r2SCAN+rVV10 predicts that NF3 adsorbed on amorphous Si3N4 with 4.3 NH2 and 4.3 NH per nm² (coverage 0.86 per nm², intact) (remark: not checked against measurements; one small patch, and a learned potential made the glass; the surface is metastable, as it has a lower form; at best metastable, as a reacted form is lower in r2SCAN+rVV10) has an adsorption energy (negative if bound) of -0.30 eV.